Computed values

O-vacancy defect near the interface of an amorphous La₂O₃ film on amorphous HfO₂ (0.4 Å deep in the a-La₂O₃ layer measured from interface 2, bonded to 1 Hf and 3 La) was studied in HISS (remark: one site in one model; shallow levels aren't counted; the defect moves or rebonds away from this site; a lower structure may be missing), where its stable charge with the Fermi level at the VBM of amorphous La2O3 equals 2 e and its stable charge with the Fermi level at the CBM of amorphous La2O3 equals 0.00 e.